Simulation summary

Formula, Space group, System, Theory, Remark, net magnetic moment μ [μB/atom], measured
tetragonal Ru3O4, "I41/amd, no. 141", on the lattice of Fe3O4, DFT-PBE, -, 0.09, -
orthorhombic La2FeNiGa4, "Amm2, no. 38", "+3.6% biaxial strain in the (001) plane, other dimensions held", vdW-DF-C09, -, 0.27, -
B2 CoFe, Pm-3m, -2% biaxial strain in the (001) plane, DFT-PBE, -, 2.25, "unstrained CoFe (ordered CsCl type, Pm-3m): saturation moment per atom = 2.5 μB (298 K, atomically ordered, approximate value)"
CaMn3PtO6, R-3c, -, PBE+U, -, 0.00, -
Cr2RuBC, Pnnm, -, DFT-PBE, -, 0.00, -
monoclinic MnV2O6, "C2/m, no. 12", at 4 GPa, DFT (LDA), -, 0.54, -
orthorhombic BaCoSO, "Cmcm, no. 63", -, WC, -, 0.75, -
cubic LaCoO3, "Pm-3m, no. 221", -, HSEsol, doubtful, 0.00, "LaCoO3 (perovskite, pseudocubic): saturation moment per atom = 0.7 μB (10 K, per Co, at 25 kOe in plane; epitaxial film, tensile-strained on SrTiO3/Si(100), SQUID magnetometry)"